monoclinic Sn$_{3}$O$_{4}$ in #14, $\mathrm{Lu_{Sn}}$ defect (3-fold site), 1 of 12 replaced
functional: r²SCAN+D3(BJ)
a: 7.946 angstrom
lattice parameter b: 4.814 angstrom
lattice parameter c: 5.783 angstrom
doped-site bond distance d$_{avg}$, averaged over the 3 nearest neighbours: 2.079 angstrom
volume change per atom: -2.704 %

TaW4Ge2Si8 in I4/mmm, As substituting for Ge, 25% As
functional: r2SCAN meta-GGA
a: 3.244 angstrom
lattice parameter c: 39.74 angstrom
doped-site bond distance d$_{avg}$, averaged over the 10 nearest neighbours: 2.705 angstrom
volume change per atom: 0.123 %

YPd3Ga4 in P4/mmm, Ag substituting for Pd (8-fold site), 16.7% Ag
functional: r2SCAN meta-GGA
a: 4.114 angstrom
lattice parameter c: 8.685 angstrom
doped-site bond distance d$_{avg}$, averaged over the 8 nearest neighbours: 2.629 angstrom
volume change per atom: 1.507 %

Cd2Zn4S3Te3 in P3m1, Ag substituting for Cd (next to 3 S and 1 Te), 1 in 8
functional: r2SCAN meta-GGA
a: 4.150 angstrom
lattice parameter c: 20.73 angstrom
doped-site bond distance d$_{avg}$, averaged over the 4 nearest neighbours: 2.582 angstrom
volume change per atom: -0.586 %

tetragonal InCr$_{4}$NiSe$_{8}$ in #119, $\mathrm{As_{Se}}$ defect (next to 3 Cr and 1 Ni), 1 of 16 replaced
functional: DFT (PBEsol)
remark: doubtful
a: 7.339 angstrom
lattice parameter c: 10.38 angstrom
doped-site bond distance d$_{avg}$, averaged over the 4 nearest neighbours: 2.408 angstrom
volume change per atom: -1.209 %

hexagonal MgAu$_{2}$Ga in #194, $\mathrm{In_{Ga}}$ defect, 1 of 8 replaced
functional: r2SCAN meta-GGA
a: 4.412 angstrom
lattice parameter c: 8.688 angstrom
doped-site bond distance d$_{avg}$, averaged over the 6 nearest neighbours: 2.757 angstrom
volume change per atom: 1.327 %

orthorhombic B$_{5}$PAs$_{2}$Sb$_{2}$ in #44
functional: r2SCAN meta-GGA
a: 3.474 angstrom
lattice parameter b: 3.476 angstrom
lattice parameter c: 24.73 angstrom

rhombohedral SrNiSi$_{2}$ in #166, $\mathrm{Sb_{Si}}$ defect, 1 of 16 replaced
functional: r2SCAN meta-GGA
a: 3.928 angstrom
lattice parameter c: 17.32 angstrom
doped-site bond distance d$_{avg}$, averaged over the 6 nearest neighbours: 2.662 angstrom
volume change per atom: 1.835 %

CuGaBr4 in I-4, Cl substituting for Br, 1 in 20
functional: HSE06 hybrid DFT
a: 6.085 angstrom
lattice parameter c: 10.52 angstrom
doped-site bond distance d$_{avg}$, averaged over the 2 nearest neighbours: 2.290 angstrom
volume change per atom: -0.359 %

tetragonal Ta$_{2}$NbSi$_{2}$ in #127, $\mathrm{W_{Nb}}$ defect, 1 of 6 replaced
functional: r2SCAN meta-GGA
a: 6.672 angstrom
lattice parameter c: 3.513 angstrom
doped-site bond distance d$_{avg}$, averaged over the 4 nearest neighbours: 2.593 angstrom
volume change per atom: -0.614 %

hexagonal Pt$_{2}$Ni$_{3}$Cu$_{5}$ in #187, $\mathrm{Au_{Ni}}$ defect (site 2 of 2), doped with 16.7% gold
functional: DFT (PBEsol)
a: 2.621 angstrom
lattice parameter c: 20.89 angstrom
doped-site bond distance d$_{avg}$, averaged over the 12 nearest neighbours: 2.686 angstrom
volume change per atom: 3.046 %

tetragonal Ru$_{2}$PtGa$_{3}$ in #123
functional: r2SCAN meta-GGA
a: 3.047 angstrom
lattice parameter c: 8.950 angstrom
theoretical density: 12.12 g/cm3
nearest-neighbor distance averaged over all atoms: 2.585 angstrom
minimum atomic pair distance r$_{min}$: 2.548 angstrom

PbFCl-type EuOCl, $\mathrm{H_{O}}$ defect, 1 of 8 replaced
functional: DFT (PBEsol)
a: 3.899 angstrom
lattice parameter c: 6.777 angstrom
doped-site bond distance d$_{avg}$, averaged over the 4 nearest neighbours: 2.361 angstrom
volume change per atom: 0.109 %

orthorhombic ScZr$_{2}$P in #63
functional: r2SCAN meta-GGA
a: 3.570 angstrom
lattice parameter b: 10.60 angstrom
lattice parameter c: 8.495 angstrom
theoretical density: 5.338 g/cm3
nearest-neighbor distance averaged over all atoms: 2.703 angstrom
minimum atomic pair distance r$_{min}$: 2.687 angstrom

tetragonal LaSnBi$_{2}$ in #123
functional: r2SCAN meta-GGA
a: 5.045 angstrom
lattice parameter c: 4.760 angstrom

trigonal LaScPt$_{2}$Ge$_{2}$ in #164
functional: r2SCAN meta-GGA
a: 4.384 angstrom
lattice parameter c: 7.171 angstrom
theoretical density: 10.01 g/cm3
nearest-neighbor distance averaged over all atoms: 2.717 angstrom
minimum atomic pair distance r$_{min}$: 2.533 angstrom